Compound; Space group; Case; Method; Remark; Result
bare NiAl(110); -; "surface Ni atom (bonded to 6 Al and 4 Ni, and to Br of the adsorbate; 0.2 Å below the adsorbate-free surface's top heavy atom; one of 2 alike) beside reacted SiBr4 (split into Br3Si (on Al and Ni) and Br (on Al and Ni)), coverage 1.08 per nm²"; r²SCAN ΔSCF on r²SCAN+rVV10 geometries; "its lab check passed, but had no case like this; other products may be lower"; "Ni 2p3/2 XPS peak position on a Fermi-referenced binding-energy scale calibrated with one measured line 852.52 eV; Ni 2p3/2 BE shift from the substrate signal -0.35 eV; initial-state part of BE(Ni 2p3/2) − BE(substrate Ni 2p3/2) -0.32 eV; final-state component of the Ni 2p3/2 CLS (referenced to the substrate line) -0.03 eV"
reaction SiBr3Cl* → SiBr2Cl* + Br* on Si-terminated ZrSi2(021) (axes c < a < b); -; -; RPBE//rev-vdW-DF2; the reactant is unbound in this method, so this means little; activation energy (E_a) relative to the adsorbed reactant state 0.35 eV
diffusion of the Si vacancy along the Σ3 (111)[1-10] symmetric tilt grain boundary in fluorite NiSi2; -; -; PBEsol; not checked against measurements; segregation energy relative to the same defect in bulk NiSi2 (negative = favourable) 0.85 eV
beta-Si3N4; P63/m; As on N's site, charge +1, spin 1/2, on the N site with 3 Si at a mean 1.73 Å, about C3h symmetry, nucleus: N with 3 Si at 1.71 to 1.74 Å, 3.01 Å from the atom with the most spin, mean of 6 alike; HSE06; this charge is never the stable one; atomic p spin population ρ_p (PAW sphere) 0.008 electrons
a single Cu adatom at an A step (with a square microfacet), with Sb in every second site of its edge, of Cu(111); -; -; r²SCAN+rVV10; "the adatom is metastable, as it's lower once it enters or rearranges the surface; the added element's arrangement is assumed"; "d(Cu)_min at the bottom of the step 2.38 Å; net Bader charge at the bottom of the step 0.05 e; absolute Hirshfeld spin magnetic moment at the base of the step 0.00 μ_B"
O_i in a-In-Ga-Zn-O (In:Ga:Zn = 5:1:6); -; at a site where it rests at charge 0 as a peroxide ion, with O bonded to Zn at 2.15 Å, In at 2.26 Å, Zn at 2.45 Å, and O bonded to Zn at 2.01 Å, In at 2.23 Å, Ga at 2.32 Å; HSE06 (relaxed in HSE06); "a learned potential made the glass; not checked against measurements, and a related check on crystals missed; one site in one model; includes a lasting rearrangement of the glass"; effective U of the defect -1.16 eV
gas-phase reaction Ge(NEt2)4 + NH3 → Ge(NH2)(NEt2)3 + HNEt2; -; -; r²SCAN-D4//PBE0-D3(BJ); "not checked against measurements; the barrier from the reactants' complex may be much higher"; ΔH‡ (298 K), one step, relative to separated reactants 126.7 kJ/mol
gas-phase dissociation Al(nBu)Cl2⁺ → AlCl2⁺ + nBu; -; -; ωB97M-V//ωB97X-D3(BJ); not checked against measurements; dissociation energy at 0 K 2.09 eV
ionizing collision of an electron with a free TaOF2 molecule producing TaF2 + O⁺ + 2e; -; -; ωB97M-V//ωB97X-D3(BJ); "not checked against measurements; a ground state's spin is unsure"; thermochemical threshold E_th(0 K) 21.73 eV
initially bare Si(111), with adatoms and rest atoms (2×2), after adsorbing 15.6 H per nm²; -; reaction H(g) → H(surface), 1.53 nm² cell; r²SCAN+rVV10; "this method missed its lab check on metals; a rebuilt layer, which a real surface needn't reach"; mean energy change of the reaction on going from zero to this coverage -2.84 eV
a-InGaZnO (In:Ga:Zn = 2:3:1); -; O atom (bonded to 1 In, 2 Ga and 1 Zn at 1.92 to 2.43 Å), defect-free, quenched sample 1; r²SCAN; "such values missed their lab check; a learned potential made the glass"; "electric quadrupole coupling constant C_Q of the O-17 nucleus 3.57 MHz; EFG asymmetry parameter η 0.14"
single W atom on freestanding 1H-WS2 monolayer with one S vacancy in the top S layer; -; where it lands from above; r²SCAN+rVV10; -; "net Bader charge of W 0.47 e; atomic moment of tungsten by Hirshfeld analysis 1.65 μ_B; total magnetic moment 2 μ_B; shortest W-W distance 2.52 Å; nearest-neighbour W–S distance 2.84 Å"
conversion of H2O and SiH(OH)2(GeH3) to SiH(OH)3 and GeH4 in an aqueous medium; -; undissociated molecules at 1 mol/L in pure water, no explicit solvent; DLPNO-CCSD(T)/CBS//B3LYP-D4 plus ωB97M-V/SMD solvation; checked against only a few measurements; ΔG of reaction (25 °C) -109.9 kJ/mol
polar orthorhombic (Pca21) HfO2 with V on 6.25% of the cation sites and N on 3.12% of the anion sites; -; stress-free, one quasi-random Hf30V2O62N2 cell; LDA; not checked against measurements; "bulk modulus (Voigt–Reuss–Hill average) 210 GPa; Hill-averaged shear modulus 112 GPa"
the reaction Ru(EtCp)2* → Ru(EtCp)* + (EtCp)* on Ru(0001) precovered with 10.1 H per nm²; -; 1.59 nm² cell; rev-vdW-DF2; "this method missed its lab check on clean surfaces' barriers; the search may have missed a lower arrangement of the layer; any barrier to entering the layer is left out; DFT didn't follow the whole path"; transition-state energy referenced to the vapour-phase reactant 0.24 eV
amorphous InZnO_x (In/Zn = 5/1); -; O atom (bonded to 2 In and 1 Zn at 2.04 to 2.08 Å), defect-free, quenched sample 2; r²SCAN; "such values missed their lab check; a learned potential made the glass"; "electric quadrupole coupling constant C_Q of the O-17 nucleus 2.71 MHz; EFG asymmetry parameter η 0.62"
amorphous HfO2 on amorphous Al2O3; -; "Al atom (bonded to 3 O at 1.83 to 1.87 Å and 1 Hf at 3.09 Å; 1.5 Å from the defect's centre; 1.1 Å into the amorphous Al2O3 from the interface) at an O vacancy (charge -2; 0.5 Å into the amorphous Al2O3 from the interface) in a stack"; PBEsol ΔSCF on HSE06 geometries; "atoms' shifts narrowly missed their lab check; one small model of the interface; the frozen core made Al's shifts 12% off in test molecules"; "ΔE_B(Al 2p) referenced to the average line position inside the a-Al2O3 layer without the defect -1.42 eV; initial-state component of the Al 2p binding-energy shift, referenced to the average peak position inside the pristine a-Al2O3 -0.54 eV; final-state contribution to the Al 2p core-level shift relative to the mean line inside defect-free amorphous Al2O3 -0.88 eV"
a-InGaZnO (In:Ga:Zn = 1:3:6); -; O atom (neighbours Ga at 1.83 Å (which has 4 O), Ga at 1.85 Å (4 O), Ga at 2.05 Å (6 O)), defect-free, quenched sample 3; r²SCAN ΔSCF; "not checked against measurements; a learned potential made the glass"; O 1s binding energy relative to the average for oxygen in the defect-free film 0.43 eV
N2H4* → NH2NH* + H* on Ir(111) at a MeCp precoverage of 1.9 nm⁻²; -; 1.61 nm² cell; harmonic transition-state theory on rev-vdW-DF2; this method missed its lab check on clean surfaces' barriers; "base-10 logarithm of the forward reaction rate constant in s⁻¹ at 200 °C 6.0; base-10 logarithm of the forward reaction rate constant in s⁻¹ at 300 °C 7.0; base-10 logarithm of the forward reaction rate constant in s⁻¹ at 400 °C 7.7; log10 of the reverse rate coefficient in s⁻¹ per surface site at 300 °C, for unit coverages of the reacting species 5.3"
low-density a-InGaZnO4 model with ρ = 4.75 g·cm⁻³; -; Zn atom (bonded to 4 O at 1.91 to 2.00 Å), defect-free, quenched sample 1; LAK on r²SCAN geometries; "such values missed their lab check; a learned potential made the glass"; ⁶⁷Zn quadrupolar coupling constant C_Q -13.7 MHz
bare Ru(0001) versus amorphous SiO2 with 4.1 OH per nm²; -; "initial uptake of bis(ethylcyclopentadienyl)ruthenium after the inhibitor benzotriazole (100 Pa; a layer with a one-molecule gap in each cell wherever it stays), precursor at 10 Pa"; transition-state theory on optB88-vdW//r²SCAN+rVV10 (no better than guessing on published processes); "r2SCAN+rVV10 missed its lab check on sticking probabilities; first steps on ideal surfaces, not a film's selectivity; one patch of a glass that a learned potential made; the slab has a lower form; this approach missed its lab check on selectivity; uptake on Ru(0001) may be too high; uptake on SiO2 may be too low"; "log10 of the ratio of the uptake rate on Ru(0001) to that on SiO2 at 250 °C 14.2; log10 of the ratio of the uptake rate on Ru(0001) to that on SiO2 at 350 °C 12.4"
the gas-phase reaction Ga(nPr)3 → Ga(nPr)2 + nPr; -; -; a collision-limit estimate on PBE0-D3(BJ); not checked against measurements; "upper limit of log10 k∞ (k∞ in s⁻¹) at 200 °C -10.5; upper limit of log10 k∞ (k∞ in s⁻¹) at 300 °C -4.9; upper limit of log10 k∞ (k∞ in s⁻¹) at 400 °C -1.1"
isolated TiO2(001) slab of 5 cation planes built from the α-PbO2-like Pbcn phase; -; indexed on a 4.5 × 5.5 × 4.9 Å cell, bare; LDA on r²SCAN+rVV10 geometries; "not checked against measurements; these methods wrongly put other TiO2 phases below rutile"; "ΔE vs. bulk rutile (P42/mnm) 429.9 meV per cation; ΔE_bulk of the parent crystal vs. rutile (P42/mnm) -28.2 meV per cation"
bare Co(0001); -; reaction SiMe2(NMe2)2 → SiMe2(NMe2)* + NMe2* (SiMe2(NMe2)2 = bis(dimethylamino)dimethylsilane), 0.84 nm² cell, gas at 10 Pa; transition-state theory on optB88-vdW//r²SCAN+rVV10; "r2SCAN+rVV10 missed its lab check on sticking probabilities; crowded by its periodic images; the product can fall back, so it assumes a further step that takes 1 s; with estimated vibrations"; "log10 of the net rate per site in s⁻¹ at 150 °C, ignoring competing reactions -2.1; log10 of the net rate per site in s⁻¹ at 250 °C, ignoring competing reactions -4.9; log10 of the net rate per site in s⁻¹ at 350 °C, ignoring competing reactions -6.8; log10 of the net rate per site in s⁻¹ at 450 °C, ignoring competing reactions -8.2"
amorphous Si44N62H26 (a model of SiN:H at 20 at.% H concentration); -; one H2O molecule, at one cell's bottleneck, in a ring of 9 Si and 9 N atoms, centred 1.7 Å from the nearest atom of the undisturbed glass, closest contact H to H 1.36 Å, at the transition state; r²SCAN+rVV10; "the glass is a bond-switching model; for the intact gas, which may also react with the glass"; "ω_harm of the guest (highest mode, fixed host) 3440 cm^-1; ω_harm of the guest (2nd highest mode, fixed host) 3190 cm^-1; 3rd highest harmonic eigenfrequency of the guest with the glass immobilised 1600 cm^-1; 4th highest harmonic eigenfrequency of the guest with the glass immobilised 930 cm^-1; 5th highest harmonic eigenfrequency of the guest with the glass immobilised 700 cm^-1; 6th highest harmonic eigenfrequency of the guest with the glass immobilised 550 cm^-1"
monoclinic zirconium(IV) oxide; -; As hopping between interstitial positions, path: the lowest for long-range travel within one plane, charge -1; HSE06; not checked against measurements; "lowest principal value of the migration dipole tensor, P_saddle − ⟨P_ground⟩ with the ground state averaged over its orientations (positive when it dilates the lattice) 3.4 eV; intermediate principal component of the activation elastic dipole, saddle point minus orientation-averaged ground state (positive if it expands the crystal) 14.7 eV; maximum eigenvalue of the elastic dipole difference P_saddle − ⟨P_gs⟩, with ⟨ ⟩ the average over orientations (positive = expansive) 34.2 eV"
quartz (silicon(IV) oxide); P3_221; substitutional S on the O site, net spin 0 μB at charge +2 and 1 μB at charge +1; HSE06; "it has rearranged away from the named sites; the same atoms are lower as another defect; one vibration describes it poorly; such barriers missed their lab check, and real ones can be far lower"; classical thermal barrier for hole capture from the 1D configuration-coordinate model, starting charge state +1 0.89 eV
the gas-phase dissociative ionization e⁻ + RuF(CO)2 → RuF(CO)⁺ + CO + 2 e⁻; -; -; ωB97M-V//ωB97X-D3(BJ); "not checked against measurements; unsure, as CCSD(T) disagrees; a ground state's spin is unsure"; thermochemical threshold E_th(0 K) 10.63 eV
amorphous In-Ga-Zn oxide (In:Ga:Zn = 2:2:1); -; 28 In atoms, defect-free, quenched sample 8; r²SCAN; "such values missed their lab check, which had only other elements; a learned potential made the glass"; "avg. ¹¹⁵In QCC magnitude (C_Q, all sites) 201 MHz; ⟨abs(C_Q)⟩ of ¹¹⁵In over the 10 sites with 5 In–O bonds each 198 MHz; ⟨abs(C_Q)⟩ of ¹¹⁵In over the 17 sites with 6 In–O bonds each 195 MHz"
aqueous-phase oxidation of GeF3-SnH3 (a model cluster for GeSn) with H2O2 at the Ge-Sn bond; -; 3 further explicit waters, etchant at 1 mol/L, multistep oxidation; ωB97M-V/SMD//B3LYP-D4; this method missed its lab check; "Gibbs energy of the fourth transition state relative to the separated reactants (Sn-O forms and Sn-O breaks, 25 °C) 54.0 kJ/mol; Gibbs energy of the fourth intermediate relative to the separated reactants (with the bond broken and nothing in its place, 25 °C) 33.5 kJ/mol; Gibbs energy of the fifth transition state relative to the separated reactants (Ge-O forms and O-O breaks, 25 °C) 95.6 kJ/mol; G_rel of the product complex (25 °C, reference: infinitely separated reactants) -360.2 kJ/mol"
rutile TiO2 with 2 N for O and 1 O vacancy in 16 formula units; -; lowest arrangement found, stress-free, space group Cm, the ideal rutile cell's axes a ≤ b, single domain at 0 K and fixed strain; LDA; "the same calculation in r2SCAN+rVV10 missed its lab check; the cell is polar, so this may be a frozen ferroelectric's response; undoped rutile TiO2 comes out much too soft"; "lowest principal static dielectric constant 110; intermediate principal static dielectric constant 194; largest principal static dielectric constant 369"
gas-phase dissociation Ta(NtBu)(NMe2)2 → Ta(NMe2)2 + NtBu; -; -; r²SCAN-D4//ωB97X-D3(BJ); not checked against measurements; energy required to break the bond at T = 0 K 6.00 eV